Simulation summary

Within HSE03, the (110) MnCo$_{3}$B$_{2}$ surface (space group Fmm2, no. 42) (film 7.2 angstroms in thickness) is found to have a theoretical band-gap energy of 0.0 eV.

Ta$_{3}$Nb$_{2}$VN$_{3}$ (space group Cm, no. 8) was studied in rev-vdW-DF2, where its V/N equals 13 Å³ per atom.

Zn incorporated on the Sn sublattice in Y$_{5}$Sn$_{3}$ (space group P6$_{3}$/mcm, no. 193) (1 of 12 replaced) was studied in r2SCAN meta-GGA, where its electronic density of states near the Fermi level (within about 0.4 eV) equals 0.622 states/eV per atom.

Sc$_{2}$TiMnSi$_{2}$ (space group P-4m2, no. 115) was studied in PET-OMat-S (machine-learned potential), where its V/N equals 17 Å³ per atom.

Within r2SCAN meta-GGA, Ni$_{9}$Zn$_{2}$Sb (space group P4/mmm, no. 123) is found to have an electronic density of states near the Fermi level (within about 0.4 eV) of 0.752 states/eV per atom, a spin polarization P close to the Fermi level of -46.95 % and a largest single-site spin moment (m$_{max}$) of 0.549 Bohr magnetons.

Within PET-OMAD-S (machine-learned potential), B incorporated on the N sublattice (next to 1 Hf, 4 Nb and 1 Ti) in HfTi$_{2}$NbN$_{4}$ (space group P4mm, no. 99) (1 of 16 replaced) is found to have an energy of substitution of 1.3 eV.

Within HSE06 hybrid DFT, the (11-20) surface of Mg2Cd3Se3Te2 (space group R3m) (4.4 Å film) is found to have a theoretical smallest valence-to-conduction band gap at the same k-point of 3.106 eV.

Bi incorporated on the Te sublattice in InSbTe$_{2}$ (space group R-3m, no. 166) (with 7.14% bismuth) was studied in r2SCAN+D3(BJ), where its theoretical energy gap between occupied and unoccupied states equals 0.000 eV.